First-principles data

Q: What does r²SCAN molecular dynamics give for the N recoil in Si2N2O (sinoite structure, axes c < b < a, PKA bonded to 3 Si, 200-atom supercell, 0 K, recoil about 3° off the line of one of its bonds, towards that neighbour, 3° from the nearest bond direction, 167° from the c axis, impact parameter 0.1 Å to the Si atom 1.7 Å ahead) (remark: this method missed its lab check in oxides; a lower window of damage may have been missed)?
A: The threshold displacement energy (for any lasting damage) is 70.8 eV and the threshold displacement energy (for a Frenkel pair, not necessarily of the struck atom) is 70.8 eV.